Calculated properties

Formula; Space group; System; Functional; Remark; Result
tetragonal Ta3W4Cr(110); P4/mmm, tetragonal; 4.5 Å slab; PBEsol; -; work function 4.67 eV
monoclinic Sn4SeSTe2; Pm, monoclinic; -; SCAN+rVV10; -; energy of formation -0.31 eV per atom
La2Pd4Al3Si; P-4m2; neutral Pd vacancy (site 1 of 3), 30-atom cell, from the pure elements; PBEsol; -; defect formation energy 1.95 eV
triclinic Ag7Cu2; P-1, triclinic; -; r²SCAN; -; density of states within about 0.2 eV of the Fermi level 0.240 states/eV per atom
tetragonal Ti5InGa2; I4/mcm, tetragonal; neutral indium antisite on the titanium site (InTi) (11-fold site), 32-site supercell; r2SCAN+D3(BJ)-ATM; -; density of states within about 0.4 eV of the Fermi level 1.047 states/eV per atom
orthorhombic MoCoSi; Pnma, orthorhombic; -; LDA; -; density of states within about 0.4 eV of the Fermi level 0.836 states/eV per atom
orthorhombic Ca2TaIr4Ga3; C222, orthorhombic; mercury atom occupying a gallium lattice site (HgGa) (4-fold site), 1 in every 9 substituted; PBEsol; doubtful: it relaxed to a cell whose proportions differ from the given one's by over 8%; density of states within about 0.4 eV of the Fermi level 0.510 states/eV per atom
SnGe3; R-3; (11-20) surface, 10.3 Å film; PBEsol; -; density of states within about 0.2 eV of the Fermi level 0.337 states/eV per atom
NbSeTe; R3m; sheet, 1 layer; LDA; -; cleavage energy 0.35 J/m²
monoclinic FrAsH(010); C2/m, monoclinic; 11.5 Å slab; PBEsol; doubtful: the gap is so narrow that the bands may be crossed or inverted; calculated smallest direct gap 0.141 eV
SrAg2GaS4; -; (100) film, about 10 Å thick (on the ordered crystal's own axes); HSE06; -; density of states within about 0.2 eV of the Fermi level 0.315 states/eV per atom
rhombohedral Cd2Zn2S3Te(11-20); R3m, rhombohedral; 6.1 Å slab; r²SCAN; -; electron affinity 3.69 eV